ScAl7N8 (Cm), Hf on Sc's site, an ordered alloy by HSE06 hybrid DFT (remark: this method missed its lab check on levels) -> FWHM at room temperature of the luminescence from hole capture by a centre of charge 0 0.72 eV
amorphous SiO$_2$ film surface with an areal OH density of 4.1/nm², reaction O-H* + Si(OH)(OtBu)3 → O-Si(OH)(OtBu)2* + tBuOH (Si(OH)(OtBu)3 = tris(tert-butoxy)(hydroxy)silane), 1.45 nm² surface unit cell by ωB97M-V//r2SCAN+rVV10 (remark: not checked against measurements; one patch of a glass that a learned potential made; the slab has a lower form) -> ΔE, separated reactants → adsorbed products -1.55 eV, reaction energy from the separated reactants to the separated products -1.08 eV, desorption energy E$_{des}$ of the gas-phase product 0.46 eV
gas-phase ion-pair formation e⁻ + TeH(NEtMe) → TeH⁻ + NEtMe⁺ (rearranged) + e⁻ by r2SCAN-D4//ωB97X-D3(BJ) (remark: not checked against measurements) -> thermochemical onset at 0 K 4.80 eV
the reaction AlHF* → AlF* + H* on Ir(111) by rev-vdW-DF2 (remark: this method missed its lab check; a bond is so stretched that an adsorbate may be little more than its pieces; no saddle was found on the path) -> proposed-path barrier height above the adsorbed initial state 0.16 eV
gas-phase reaction Sc(OiPr)3 → ScH(OiPr)2 + Me2CO by ωB97M(2)//PBE0-D3(BJ) (remark: not checked against measurements; the saddle lies below the separated products; a lower saddle may have been missed) -> ΔH^‡(298 K), single step 123.1 kJ mol⁻¹
gas-phase reaction Al(C2H5)Cl2 → AlCl2 + C2H5 by r2SCAN+rVV10//PBE0-D3(BJ) (remark: not checked against measurements) -> enthalpy change for the reaction at 298 K 296.5 kJ mol⁻¹
InGaZnO$_4$ quenched into the amorphous state at 270 K ps⁻¹, In atom (with a share of the trapped electrons; neighbours O at 2.13 and 2.27 Å; H at 2.34 Å; nearest metal Zn at 2.58 Å; 2.34 Å from the defect) at an O vacancy holding one H (charge -1; as H on metal; the missing O was bonded to 2 In and 2 Zn; nearest metals Zn at 1.7 Å, Zn at 1.9 Å, In at 2.7 Å, In at 2.7 Å and Ga at 3.2 Å) by r2SCAN meta-GGA (remark: such values missed their lab check, which had only other elements; a learned potential made the glass; metals trap two of the electrons, and in HSE06 such forms are almost never as stable as charge +1; includes a lasting rearrangement of the glass) -> ¹¹⁵In quadrupolar coupling constant C_Q -566 MHz, quadrupolar asymmetry 0.39
the Σ83 (992)[1-10] symmetric tilt grain boundary in bcc Ta by RPBE (remark: not checked against measurements; may depend on the cell's size) -> work of separation into two free surfaces 3.63 J/m^2
corundum (alumina), Ga substituting for Al, charge -1, spin 1/2, about C3 symmetry, nucleus: Al with 6 O at 1.85 to 1.99 Å, 4.92 Å from the atom with the most spin, mean of 3 alike by DD-PBE0 on HSE06 geometries (remark: this charge is never the stable one; the isotropic part lacks core polarization) -> ²⁷Al Fermi contact coupling A$_{iso}$ 4.59 MHz, ²⁷Al anisotropic hyperfine constant b (A∥ = a + 2b) 0.20 MHz
gas-phase dissociative ionization e⁻ + n-C5H12 → CH3CHCH2CH2CH3⁺ + H + 2 e⁻, parent molecule: pentane by r2SCAN-D4//ωB97X-D3(BJ) -> thermochemical onset at 0 K 11.03 eV
aqueous cleavage of the Si-O bond of Si(SiH3)3-OH (a cluster model of silicon) by HF2⁻, 3 additional explicit H₂O, etchant at 1 mol L⁻¹, associative reaction path by ωB97M-V/SMD//B3LYP-D4 (remark: this method missed its lab check) -> free energy of the pre-reaction complex with respect to the isolated reactants at 25 °C 20.3 kJ mol⁻¹, Gibbs activation energy ΔG‡ of TS1 measured from the separate reactants (2 H transfers with formation of the Si-F bond, 25 °C) 52.9 kJ mol⁻¹, Gibbs free energy change for forming the intermediate adduct from the separated reactants at 25 °C 39.4 kJ mol⁻¹, Gibbs free energy of the product complex relative to the separated reactants at 25 °C -2.0 kJ mol⁻¹
Ru(PF$_3$)$_2$* on Ru(0001) by rev-vdW-DF2 (remark: this method missed its lab check) -> ΔE$_{form}$ (ref. Ru(s), HF(g), PH$_3$(g), H$_2$(g)) -4.45 eV